DFT results

Task: estimate the harmonic transition-state theory on RPBE//rev-vdW-DF2 result for the reaction Ir(cyclo[CCH2CH2CHCHCH2CH2CH])(EtCp)* → Ir(EtCp)* + cyclo[CCH2CH2CHCHCH2CH2CH]* on Si-terminated IrSi(011) (axes b < a < c) (remark: the path may rise further; the barrier may be far too high, as the path may not begin at the reactant's lowest pose; only an estimate, as no saddle converged).
Answer: log10 of the forward rate constant in s⁻¹ (200 °C) 5.7, log10 of the forward rate constant in s⁻¹ (300 °C) 7.3, log10 of the forward rate constant in s⁻¹ (400 °C) 8.5 and log10 of the backward rate constant in s⁻¹ (300 °C, per site at unit coverages) -3.1

Task: estimate the harmonic transition-state theory on optB88-vdW//rev-vdW-DF2 result for the cleavage of NH* to H* + N* on Ru(0001) predosed to a coverage of 9.8 NH/nm² (A = 1.02 nm²) (remark: the same calculation in rev-vdW-DF2 missed its lab check on clean surfaces' barriers; the layer rearranges into a higher form than its reference, and a lower one may exist).
Answer: log10 of the forward rate constant in s⁻¹ (200 °C) 2.2, log10 of the forward rate constant in s⁻¹ (300 °C) 4.2, log10 of the forward rate constant in s⁻¹ (400 °C) 5.6 and log10 of the backward rate constant in s⁻¹ (300 °C, per site at unit coverages) 6.7